Calculations on an I atom (bonded to Si of the surface) of reacted TiI4 (split into I2Ti (on Ni and Si), I (on Si) and I (on Ni)) on bare NiSi(010), in the setting Pnma, whose b is the shortest axis (coverage 0.89 per nm²) with r2SCAN ΔSCF on r2SCAN+rVV10 geometries (remark: its lab check passed, but had no case like this; the thin slab distorts; the surface is metastable, as it has a lower form; other products may be lower) yield an I 3d5/2 binding energy (referenced to the Fermi level, calibrated to one measured line) of 619.21 eV.
With RPBE ΔSCF on r2SCAN+rVV10 geometries, we obtain for an I atom (in I3Ti; bonded to Ti; accepting an H bond from N; one of 3 alike) of the adsorbed product of the step N-H* + TiI4 → N-TiI3* + HI on (111) surface of TiN with a full NH overlayer where the next nitrogen layer would lie (θ = 1.08 nm⁻²) (remark: its lab check passed, but had no case like this; an idealized termination; the product may have lower forms) an I 3d5/2 binding energy (referenced to the Fermi level, calibrated to one measured line) of 618.61 eV.
Calculations on an I atom (bonded to Si, and to Al of the surface) of intact adsorbed SiH2I2 on clean (10-10)-oriented AlN surface (θ = 1.08 nm⁻²) with PBEsol ΔSCF on r2SCAN+rVV10 geometries (remark: its lab check passed, but had no case like this; at best metastable, as a reacted form is lower) yield an I 3d5/2 BE (vs. E_vac of the adsorbate-free surface, one-point calibration to experiment) of 624.93 eV.
Calculations on an I atom (bonded to Si) of intact adsorbed SiH2I2 on buckled-dimer Si0.5Ge0.5(100)p(2×2) surface without adsorbates (θ = 0.82 nm⁻²) with HSE06 ΔSCF on r2SCAN+rVV10 geometries (remark: its lab check passed, but had no case like this; one random arrangement of the alloy; at best metastable, as a reacted form is lower; less sure, as electrons probably drifted into a level that the hole pulls down) yield an I 3d5/2 BE (vs. E_vac of the adsorbate-free surface, one-point calibration to experiment) of 625.70 eV.